imiterite Ag2HgS2, (010) facet, thickness t = 11.8 Å by TASK => electron affinity 3.86 eV
Cs2NaVO4 (space group P21/m), (010) surface, 6.1 Å film by r2SCAN+D3(BJ) => electron affinity 0.60 eV
FrK2As (space group Fm-3m), (110) surface, 11.7 Å film by hybrid DFT (HSE06) => electron affinity 1.97 eV
YAlO3 (space group Pnma), (001) surface, 7.7 Å film by DFT (r2SCAN) => electron affinity 2.45 eV